First-principles data

ωB97X-D3(BJ) gives gaseous MnCp(CO)(NCMe) (name: (acetonitrile)(carbonyl)(cyclopentadienyl)manganese) (remark: a ground state's spin is unsure) a Mn partial atomic charge (Hirshfeld) of 0.09 e, a Hirshfeld charge of the cyclopentadienyl ligand of -0.10 e, a net Hirshfeld charge on coordinated CO of -0.18 e, a stockholder charge on the acetonitrile ligand of 0.20 e, a Hirshfeld Nα − Nβ for the Mn atom of 2.00 and a Hirshfeld spin population on the Cp ligand of 0.07.